{"formula": "Si3C2Ge", "sg": "I-4m2", "xc": "SevenNet-l3i5 (machine-learned potential)", "remark": "doubtful: it relaxed to a cell whose proportions differ from the given one's by over 8%", "lowest zone-center optical phonon frequency (negative if imaginary) [cm^-1]": 113.0}
{"formula": "rhombohedral NbSiC2", "sg": "R3m", "xc": "PET-OMat-S (machine-learned potential)", "lowest zone-center optical phonon frequency (negative if imaginary) [cm^-1]": 150.1}
{"formula": "tetragonal ordered PbS0.8Se0.2", "sg": "I4/mmm", "xc": "LDA", "lowest zone-center optical phonon frequency (negative if imaginary) [cm^-1]": 25.85}
{"formula": "trigonal GaInSeTe", "sg": "P3m1", "xc": "LDA", "lowest zone-center optical phonon frequency (negative if imaginary) [cm^-1]": 18.25}
{"formula": "FeTeS", "sg": "P21/c", "xc": "PBE", "lowest zone-center optical phonon frequency (negative if imaginary) [cm^-1]": 37.87}
{"formula": "monoclinic ZrHf2S6", "sg": "C2/m", "xc": "PET-OMAD-S+D3(BJ) (machine-learned potential)", "lowest zone-center optical phonon frequency (negative if imaginary) [cm^-1]": 58.76}
{"formula": "rhombohedral AlZnScO4", "sg": "R3m", "xc": "r2SCAN", "lowest zone-center optical phonon frequency (negative if imaginary) [cm^-1]": 112.0}
{"formula": "MgZnBr4", "sg": "C2/m", "xc": "PBE+D3(BJ)", "lowest zone-center optical phonon frequency (negative if imaginary) [cm^-1]": 70.33}
{"formula": "tetragonal TiWO4", "sg": "I-4m2", "xc": "PBE", "lowest zone-center optical phonon frequency (negative if imaginary) [cm^-1]": 123.6}
{"formula": "rhombohedral ordered In0.2Ga0.8As", "sg": "R3m", "xc": "MACE-MPA-0 (machine-learned potential)", "lowest zone-center optical phonon frequency (negative if imaginary) [cm^-1]": 35.49}
{"formula": "monoclinic MoZr2HfC4", "sg": "Cm", "xc": "PET-OMAD-S (machine-learned potential)", "lowest zone-center optical phonon frequency (negative if imaginary) [cm^-1]": 126.3}
{"formula": "trigonal AlAuTe2", "sg": "P3m1", "xc": "PET-OMat-S (machine-learned potential)", "lowest zone-center optical phonon frequency (negative if imaginary) [cm^-1]": 31.67}
{"formula": "Sn2GeSi", "sg": "Cm", "xc": "PBEsol", "lowest zone-center optical phonon frequency (negative if imaginary) [cm^-1]": 39.24}
{"formula": "orthorhombic TiSiO4", "sg": "Pmc2_1", "xc": "rigid-ion Morse (force field)", "lowest zone-center optical phonon frequency (negative if imaginary) [cm^-1]": 28.89}
{"formula": "orthorhombic Cd3SSeTe", "sg": "Imm2", "xc": "Stillinger-Weber (force field)", "lowest zone-center optical phonon frequency (negative if imaginary) [cm^-1]": 74.23}
{"formula": "PtCu6", "sg": "C2/m", "xc": "PET-OMAD-S (machine-learned potential)", "lowest zone-center optical phonon frequency (negative if imaginary) [cm^-1]": 76.71}
{"formula": "trigonal Al3CuNi", "sg": "P3m1", "xc": "SevenNet-l3i5 (machine-learned potential)", "lowest zone-center optical phonon frequency (negative if imaginary) [cm^-1]": 147.8}
{"formula": "monoclinic Ti6C5N", "sg": "C2/m", "xc": "PET-OMAD-S (machine-learned potential)", "lowest zone-center optical phonon frequency (negative if imaginary) [cm^-1]": 239.2}
{"formula": "rhombohedral PbMgSSe", "sg": "R3m", "xc": "PET-OMat-S (machine-learned potential)", "lowest zone-center optical phonon frequency (negative if imaginary) [cm^-1]": 67.34}
{"formula": "trigonal GaInBP3", "sg": "P3m1", "xc": "PBEsol", "lowest zone-center optical phonon frequency (negative if imaginary) [cm^-1]": 55.01}
{"formula": "HfZrN", "sg": "Pmn21", "xc": "PET-OMAD-S (machine-learned potential)", "lowest zone-center optical phonon frequency (negative if imaginary) [cm^-1]": 108.6}
{"formula": "orthorhombic Al2CuCoRu2", "sg": "Cmmm", "xc": "MACE-MPA-0 (machine-learned potential)", "lowest zone-center optical phonon frequency (negative if imaginary) [cm^-1]": 80.31}
{"formula": "orthorhombic ordered HgSe0.4Te0.6", "sg": "Imm2", "xc": "PBE", "lowest zone-center optical phonon frequency (negative if imaginary) [cm^-1]": 16.79}
{"formula": "trigonal CrMo3N4", "sg": "P-3m1", "xc": "PBE", "remark": "doubtful", "lowest zone-center optical phonon frequency (negative if imaginary) [cm^-1]": 126.6}